DFT results

Ni3AuIn2 in I4mm
functional: DFT (PBEsol)
lattice constant a: 3.870 Å
lattice constant c: 12.45 Å
density: 10.73 g/cm³
mean distance to the nearest neighbour: 2.519 Å
shortest distance between two atoms: 2.421 Å

α-BiFeO3, Mn_Fe, substituted fraction x = 1/6
functional: DFT (PBE)
lattice constant a: 5.606 Å
lattice constant c: 13.99 Å
mean distance from the doped site to its 6 nearest neighbours: 2.005 Å
change in volume per atom: -0.258 %

Pt3Se4Te2 in P3m1, Fe substituting for Pt (site 3 of 3), 1 in 12
functional: rev-vdW-DF2
lattice constant a: 3.869 Å
lattice constant c: 15.08 Å
mean distance from the doped site to its 6 nearest neighbours: 2.443 Å
change in volume per atom: -0.948 %

ordered Ga0.5Al0.5P in P-4m2
functional: DFT (PBE)
lattice constant a: 3.894 Å
lattice constant c: 5.498 Å

MgGeN2 in R3m, O substituting for N (next to 1 Ge), 1 in 32
functional: DFT (PBE)
lattice constant a: 3.247 Å
lattice constant c: 16.29 Å
mean distance from the doped site to its nearest neighbour: 1.855 Å
change in volume per atom: 0.583 %

Ge5Si in P21, Mn substituting for Si, 1 in 4
functional: DFT (PBEsol)
lattice constant a: 5.649 Å
lattice constant b: 5.681 Å
lattice constant c: 8.851 Å
mean distance from the doped site to its 4 nearest neighbours: 2.394 Å
change in volume per atom: 0.275 %

La2RuMnSi2 in P-4m2
functional: DFT (PBE)
lattice constant a: 4.132 Å
lattice constant c: 7.460 Å
density: 6.388 g/cm³
mean distance to the nearest neighbour: 2.670 Å
mean distance from Mn to its 4 nearest neighbours: 2.448 Å

Cu2O in Pn-3m
functional: DFT (PBEsol)
lattice constant a: 4.224 Å
density: 6.304 g/cm³
mean distance to the nearest neighbour: 1.829 Å
shortest distance between two atoms: 1.829 Å
experiment: a = 4.27 Å (cuprite, 299 K), density = 6.1 g/cm³ (cuprite, specific gravity)

CaAg in R-3m
functional: DFT (PBE)
lattice constant a: 5.265 Å
lattice constant c: 6.439 Å
density: 4.768 g/cm³
mean distance to the nearest neighbour: 3.220 Å
mean distance from Ca to its 8 nearest neighbours: 3.223 Å

NbWSSe3 in P3m1
functional: r²SCAN+D3(BJ)
lattice constant a: 3.347 Å
lattice constant c: 12.75 Å

Sn9Si in R3m
functional: DFT (PBEsol)
lattice constant a: 4.547 Å
lattice constant c: 55.79 Å

Hf2ZrC3 in P2/m
functional: DFT (PBEsol)
lattice constant a: 5.674 Å
lattice constant b: 3.276 Å
lattice constant c: 8.026 Å
β of the conventional cell: 90.02 °